Calculated properties

crystal & symmetry & system & method & remark & solute–vacancy binding energy (positive = attractive) [eV] \\
\hline
NiAl & Pm-3m & Ca migration by the vacancy mechanism, on Al's site, paired with a vacancy of Al & RPBE on r2SCAN geometries & not checked against measurements; in the lowest pair an atom of Ni has filled the Al vacancy and left its own site empty & 0.67 \\
AlCTi$_{2}$ & P6$_{3}$/mmc & Re diffusion by exchange with a vacancy, Al-site substitutional–vacancy pair, vacancy also on the Al site & optB86b-vdW on r2SCAN geometries & not checked against measurements & 0.18 \\
OsAl & Pm-3m & Au migration by the vacancy mechanism, on Al's site, paired with a vacancy of Al & r2SCAN & not checked against measurements; a lower, disordered structure isn't counted; in the lowest pair an atom of Os has filled the Al vacancy and left its own site empty & 0.63 \\
RuTi & Pm-3m & Zr diffusion by exchange with a vacancy, starting from Zr_Ru + V_Ru, lowest-energy pair with Zr moved to the Ti site & r2SCAN & not checked against measurements; a structure wasn't relaxed in its final electronic state; may not be converged with the cell's size; the host rearranges differently round the pair and the lone vacancy & 0.90 \\